{"formula": "K2VAsO5", "sg": "Pma2, no. 28", "xc": "HSE06", "theoretical minimum vertical gap between the valence and conduction bands [eV]": 1.08}
{"formula": "Ba2SiSe4", "sg": "P2_1/m, no. 11", "xc": "PBE", "ΔHf [eV/atom]": -1.48}
{"formula": "YMn7O12", "sg": "Im-3", "xc": "r2SCAN+U", "ΔHf [eV/atom]": -2.25}
{"formula": "Nd2Ge2O7", "sg": "C2/m, no. 12", "xc": "r2SCAN", "average volume per atom [A^3/atom]": 15.3}
{"formula": "RuOF3", "sg": "P4_2/mnm, no. 136", "xc": "r2SCAN", "average volume per atom [A^3/atom]": 13.1}
{"formula": "Rb4Au5", "sg": "R-3m, no. 166", "xc": "r2SCAN", "theoretical band gap Eg [eV]": 0.00}
{"formula": "LiBeSbO3", "sg": "P-1, no. 2", "xc": "r2SCAN", "theoretical minimum vertical gap between the valence and conduction bands [eV]": 3.91}
{"formula": "BaCuSeF", "sg": "P4/nmm", "xc": "DD-r2SCANH with spin-orbit coupling", "theoretical band gap Eg [eV]": 2.95, "experiment": "band gap 3.0 eV (298 K, bulk sample, undoped)"}
{"formula": "SbAsS3", "sg": "P21/c", "xc": "r2SCAN+rVV10", "first-step gravimetric O2 capacity [%]": 13.7}
{"formula": "URuB4", "sg": "Pbam, no. 55", "xc": "r2SCAN", "energy release (−ΔE) for reaction with water ice [eV per molecule]": 1.63}
{"formula": "Ta2FePtSn2", "sg": "R3m", "xc": "r2SCAN", "ΔHf [eV/atom]": -0.32}
{"formula": "Mn3CrPN5", "sg": "P2_1, no. 4", "xc": "r2SCAN", "density [g cm⁻³]": 4.72, "signed distance to the hull of all other phases (positive above) [meV/atom]": 66, "atomisation energy per atom [eV/atom]": 4.68}
{"formula": "PaUTiO6", "sg": "Pc", "xc": "r2SCAN", "average voltage vs. Li down to 0.05 V [V]": 0.27, "lithium storage capacity with a lower cutoff voltage of 0.05 V [mAh/g]": 510, "volume expansion on discharge to 0.05 V vs. Li metal [%]": 77}
{"formula": "Eu2ScP2Cl", "sg": "P-3m1, no. 164", "xc": "r2SCAN", "K0 [GPa]": 52}
{"formula": "Rb2Ag2SiTe4", "sg": "P2/c, no. 13", "xc": "r2SCAN+rVV10", "magnetization M [μB per atom]": 0.00}
{"formula": "Cs2TlSrBr5", "sg": "Cmc21", "xc": "r2SCAN+rVV10", "magnetization M [μB per atom]": 0.00}
{"formula": "CeRu3Ga2", "sg": "P6/mmm, no. 191", "xc": "r2SCAN", "magnetization M [μB per atom]": 0.24}
{"formula": "KYTe2", "sg": "R-3m, no. 166", "xc": "r2SCAN", "average volume per atom [A^3/atom]": 35.7}
{"formula": "RbMgSeBr", "sg": "Pca2_1, no. 29", "xc": "r2SCAN", "magnetization M [μB per atom]": 0.00}
{"formula": "BaThO3", "sg": "Imma, no. 74", "xc": "r2SCAN", "ΔHf [eV/atom]": -3.63}
{"formula": "AlCrF5", "sg": "C2/c, no. 15", "xc": "PBE", "density [g cm⁻³]": 3.19, "signed distance to the hull of all other phases (positive above) [meV/atom]": 67, "atomisation energy per atom [eV/atom]": 4.86}
{"formula": "FeThBr6", "sg": "P-1, no. 2", "xc": "r2SCAN+U", "average volume per atom [A^3/atom]": 32.1}
{"formula": "NaLiF2", "sg": "P-3m1", "xc": "HSE06", "theoretical band gap Eg [eV]": 9.47}
{"formula": "Co2CrBr6", "sg": "Pnnm, no. 58", "xc": "r2SCAN+U", "magnetization M [μB per atom]": 0.00}
{"formula": "strontianite (SrCO3)", "sg": "Pnma, no. 62", "xc": "r2SCAN", "ΔHf [eV/atom]": -2.46, "experiment": "formation enthalpy -2.5291 eV/atom (298 K)"}
{"formula": "MnVOF3", "sg": "Amm2, no. 38", "xc": "r2SCAN+rVV10", "largest local moment [μ_B]": 4.06, "saturation magnetic polarisation Js [T]": 0.49, "energy of the lowest non-ferromagnetic order relative to the ferromagnetic state [meV per magnetic atom]": 35.5}
{"formula": "PbReO4Cl", "sg": "Pmn2_1, no. 31", "xc": "HSE06", "theoretical band gap Eg [eV]": 4.55}
{"formula": "AgSnF8", "sg": "C2/m, no. 12", "xc": "r2SCAN", "largest local moment [μ_B]": 0.44, "saturation magnetic polarisation Js [T]": 0.00, "energy of the lowest non-ferromagnetic order relative to the ferromagnetic state [meV per magnetic atom]": -4}
{"formula": "CsBeAuS2", "sg": "Fmmm, no. 69", "xc": "HSEsol", "theoretical band gap Eg [eV]": 2.87}
{"formula": "K2PtI4Cl2", "sg": "I4/mmm, no. 139", "xc": "r2SCAN+rVV10", "density [g cm⁻³]": 4.67, "signed distance to the hull of all other phases (positive above) [meV/atom]": 49, "atomisation energy per atom [eV/atom]": 2.88}
{"formula": "V3SiB4", "sg": "P-6m2, no. 187", "xc": "r2SCAN", "shear modulus [GPa]": 199.8, "Young's modulus [GPa]": 474}
{"formula": "K2FeIO6", "sg": "R-3m, no. 166", "xc": "r2SCAN", "largest local moment [μ_B]": 3.77, "saturation magnetic polarisation Js [T]": 0.00, "energy of the lowest non-ferromagnetic order relative to the ferromagnetic state [meV per magnetic atom]": -73.7}